Calculated properties

rutile TiO$_2$ supercell (16 formula units) with 1 Sc and 1 V substituting for Ti atoms, lowest-energy configuration found, relaxed to zero stress, space group Cm, parent rutile axes with a ≤ b by PBEsol on r2SCAN+rVV10 geometries (remark: not checked against measurements) => average Born effective charge of Sc along the a axis 4.10 e, ⟨Z*$_{bb}$⟩ of Sc 4.10 e, average Born effective charge of Sc along the c axis 5.61 e, average Born effective charge of O along the a axis -3.02 e, ⟨Z*$_{bb}$⟩ of O -3.02 e, average Born effective charge of O along the c axis -3.65 e